DFT results

HSE predicts that a nearest-neighbor V_Ge–In_Ge pair in diamond-cubic germanium (at the measured lattice, charge 0, spin 1/2, about C2h symmetry, nucleus: Ge with 4 Ge at 2.45 to 2.46 Å, 8.22 Å from the atom with the most spin, mean of 2 alike) (remark: probably depends on the cell's size; sensitive to the k-mesh; the isotropic part lacks core polarization) has an isotropic ⁷³Ge hyperfine coupling a of -6.66 MHz and an axial ⁷³Ge hyperfine coupling b (A∥ = a + 2b) of -0.19 MHz.